{"formula": "As5 B2 Ga4 Sb1", "sg": "P3m1, trigonal", "xc": "PET-MAD-S 1.6 (machine-learned potential)", "second-order elastic constant C44 [GPa]": 45.78, "ν_VRH": 0.217, "Vickers hardness H_V from an empirical formula [GPa]": 8.135, "polycrystalline longitudinal elastic wave velocity v_l [km s⁻¹]": 5.254, "v_t (polycrystal) [km s⁻¹]": 3.157, "Θ_D (elastic) [K]": 380.5}
{"formula": "C1 In1 Zr2", "sg": "R3m, rhombohedral", "xc": "PET-MAD-S 1.6 (machine-learned potential)", "second-order elastic constant C44 [GPa]": 51.49, "ν_VRH": 0.238, "polycrystalline longitudinal elastic wave velocity v_l [km s⁻¹]": 5.259, "v_t (polycrystal) [km s⁻¹]": 3.082, "Θ_D (elastic) [K]": 384.6}
{"formula": "As2 Ca1 Ni2 Y1", "sg": "P-3m1, trigonal", "xc": "PET-OMat-S (machine-learned potential)", "second-order elastic constant C44 [GPa]": 38.21, "ν_VRH": 0.291, "polycrystalline longitudinal elastic wave velocity v_l [km s⁻¹]": 4.939, "v_t (polycrystal) [km s⁻¹]": 2.683, "Θ_D (elastic) [K]": 334.0}
{"formula": "Cd3 Mg2 S2 Se3", "sg": "R3m, rhombohedral", "xc": "PET-OMAD-S (machine-learned potential)", "second-order elastic constant C44 [GPa]": 12.86, "ν_VRH": 0.372, "polycrystalline longitudinal elastic wave velocity v_l [km s⁻¹]": 4.037, "v_t (polycrystal) [km s⁻¹]": 1.824, "Θ_D (elastic) [K]": 207.0}
{"formula": "Au3 Ti1", "sg": "P4/mmm, tetragonal", "xc": "PET-OMat-S (machine-learned potential)", "second-order elastic constant C44 [GPa]": 42.46, "ν_VRH": 0.395, "polycrystalline longitudinal elastic wave velocity v_l [km s⁻¹]": 3.428, "v_t (polycrystal) [km s⁻¹]": 1.429, "Θ_D (elastic) [K]": 185.0}
{"formula": "Al1 Ga3 P3 Sb1", "sg": "R3m, rhombohedral", "xc": "GFN1-xTB (tight binding)", "second-order elastic constant C44 [GPa]": 28.10, "Γ-point frequency of the computational cell's topmost phonon branch [cm⁻¹]": 365.1, "ν_VRH": 0.301, "Vickers hardness H_V from an empirical formula [GPa]": 4.683, "polycrystalline longitudinal elastic wave velocity v_l [km s⁻¹]": 5.219, "v_t (polycrystal) [km s⁻¹]": 2.783}
{"formula": "PbAg2Se2", "sg": "P-3m1", "xc": "PET-OMAD-S (machine-learned potential)", "second-order elastic constant C44 [GPa]": 23.79, "ν_VRH": 0.368, "polycrystalline longitudinal elastic wave velocity v_l [km s⁻¹]": 3.143, "v_t (polycrystal) [km s⁻¹]": 1.435, "Θ_D (elastic) [K]": 167.9}
{"formula": "Cd3HgSTe3", "sg": "R3m", "xc": "PET-OMAD-S (machine-learned potential)", "second-order elastic constant C44 [GPa]": 11.52, "ν_VRH": 0.362, "polycrystalline longitudinal elastic wave velocity v_l [km s⁻¹]": 3.131, "v_t (polycrystal) [km s⁻¹]": 1.457, "Θ_D (elastic) [K]": 154.2}
{"formula": "N1 Ni6 Zn2", "sg": "P4/mmm, tetragonal", "xc": "SevenNet-0 (machine-learned potential)", "second-order elastic constant C44 [GPa]": 62.85, "ν_VRH": 0.365, "polycrystalline longitudinal elastic wave velocity v_l [km s⁻¹]": 5.648, "v_t (polycrystal) [km s⁻¹]": 2.602, "Θ_D (elastic) [K]": 392.3}
{"formula": "Ag1 Li1 Mo1 O4", "sg": "I-4, tetragonal", "xc": "SevenNet-0 (machine-learned potential)", "second-order elastic constant C44 [GPa]": 10.88, "ν_VRH": 0.382, "polycrystalline longitudinal elastic wave velocity v_l [km s⁻¹]": 3.377, "v_t (polycrystal) [km s⁻¹]": 1.478, "Θ_D (elastic) [K]": 194.7}
{"formula": "Ga1 Mg1 Zr2", "sg": "P4/mmm, tetragonal", "xc": "PET-MAD-S 1.6 (machine-learned potential)", "second-order elastic constant C44 [GPa]": 72.71, "ν_VRH": 0.272, "polycrystalline longitudinal elastic wave velocity v_l [km s⁻¹]": 4.952, "v_t (polycrystal) [km s⁻¹]": 2.770, "Θ_D (elastic) [K]": 338.3}
{"formula": "Bi6 O8 S1", "sg": "R-3, rhombohedral", "xc": "PBEsol", "second-order elastic constant C44 [GPa]": 18.91, "ν_VRH": 0.200, "polycrystalline longitudinal elastic wave velocity v_l [km s⁻¹]": 2.700, "v_t (polycrystal) [km s⁻¹]": 1.654, "Θ_D (elastic) [K]": 209.3}
{"formula": "BeHg3S4", "sg": "I-42m", "xc": "PET-OMat-S (machine-learned potential)", "second-order elastic constant C44 [GPa]": 33.19, "ν_VRH": 0.318, "polycrystalline longitudinal elastic wave velocity v_l [km s⁻¹]": 3.683, "v_t (polycrystal) [km s⁻¹]": 1.902, "Θ_D (elastic) [K]": 222.8}
{"formula": "Ag1 Pd1 Pt1 Si1", "sg": "P4mm, tetragonal", "xc": "PET-OMat-S (machine-learned potential)", "second-order elastic constant C44 [GPa]": 40.98, "ν_VRH": 0.387, "polycrystalline longitudinal elastic wave velocity v_l [km s⁻¹]": 3.943, "v_t (polycrystal) [km s⁻¹]": 1.692, "Θ_D (elastic) [K]": 229.0}
{"formula": "Au1 Ba2 Ca1 Sr1", "sg": "P4/mmm, tetragonal", "xc": "PET-OMat-S (machine-learned potential)", "second-order elastic constant C44 [GPa]": 9.21, "ν_VRH": 0.266, "polycrystalline longitudinal elastic wave velocity v_l [km s⁻¹]": 2.734, "v_t (polycrystal) [km s⁻¹]": 1.544, "Θ_D (elastic) [K]": 138.8}
{"formula": "Be1 Mn1 O4 Zn2", "sg": "I-42m, tetragonal", "xc": "PBEsol", "second-order elastic constant C44 [GPa]": 73.38, "max. atomic spin moment m_s [μB]": 4.020, "ν_VRH": 0.352, "polycrystalline longitudinal elastic wave velocity v_l [km s⁻¹]": 6.602, "v_t (polycrystal) [km s⁻¹]": 3.151, "Θ_D (elastic) [K]": 482.1}
{"formula": "LaRh2GeP", "sg": "I4mm", "xc": "PET-OMAD-S (machine-learned potential)", "second-order elastic constant C44 [GPa]": 80.25, "ν_VRH": 0.276, "polycrystalline longitudinal elastic wave velocity v_l [km s⁻¹]": 5.034, "v_t (polycrystal) [km s⁻¹]": 2.802, "Θ_D (elastic) [K]": 359.9}
{"formula": "FePt2Cd", "sg": "P4/mmm", "xc": "PET-OMat-S (machine-learned potential)", "second-order elastic constant C44 [GPa]": 65.12, "ν_VRH": 0.338, "polycrystalline longitudinal elastic wave velocity v_l [km s⁻¹]": 3.948, "v_t (polycrystal) [km s⁻¹]": 1.951, "Θ_D (elastic) [K]": 259.8}
{"formula": "Al3 Co1 Ir1 Ni1 Zr3", "sg": "P-6, hexagonal", "xc": "PET-OMat-S (machine-learned potential)", "second-order elastic constant C44 [GPa]": 95.28, "ν_VRH": 0.308, "polycrystalline longitudinal elastic wave velocity v_l [km s⁻¹]": 5.488, "v_t (polycrystal) [km s⁻¹]": 2.889, "Θ_D (elastic) [K]": 378.7}
{"formula": "Mo3 Nb4 Ti2", "sg": "P-3m1, trigonal", "xc": "MACE-MPA-0 (machine-learned potential)", "second-order elastic constant C44 [GPa]": 49.37, "ν_VRH": 0.406, "polycrystalline longitudinal elastic wave velocity v_l [km s⁻¹]": 5.193, "v_t (polycrystal) [km s⁻¹]": 2.061, "Θ_D (elastic) [K]": 270.7}
{"formula": "Cu1 Mg1 Se4 Zn2", "sg": "I-42m, tetragonal", "xc": "PBEsol", "second-order elastic constant C44 [GPa]": 23.01, "ν_VRH": 0.392, "polycrystalline longitudinal elastic wave velocity v_l [km s⁻¹]": 4.060, "v_t (polycrystal) [km s⁻¹]": 1.710, "Θ_D (elastic) [K]": 203.6}
{"formula": "As2 Ba1 Pt2 Sr1", "sg": "P-3m1, trigonal", "xc": "MACE-MPA-0 (machine-learned potential)", "second-order elastic constant C44 [GPa]": 28.21, "ν_VRH": 0.301, "polycrystalline longitudinal elastic wave velocity v_l [km s⁻¹]": 3.657, "v_t (polycrystal) [km s⁻¹]": 1.950, "Θ_D (elastic) [K]": 221.4}
{"formula": "Ag2 Si1 Te4 Zn1", "sg": "I-42m, tetragonal", "xc": "PET-OMat-S (machine-learned potential)", "second-order elastic constant C44 [GPa]": 21.64, "Γ-point frequency of the computational cell's topmost phonon branch [cm⁻¹]": 325.6, "ν_VRH": 0.326, "polycrystalline longitudinal elastic wave velocity v_l [km s⁻¹]": 3.318, "v_t (polycrystal) [km s⁻¹]": 1.688, "Θ_D (elastic) [K]": 179.5}
{"formula": "Ba1 O6 Se2", "sg": "R3, rhombohedral", "xc": "SevenNet-0+D3(BJ) (machine-learned potential)", "second-order elastic constant C44 [GPa]": 1.67, "Γ-point frequency of the computational cell's topmost phonon branch [cm⁻¹]": 833.8, "ν_VRH": 0.342}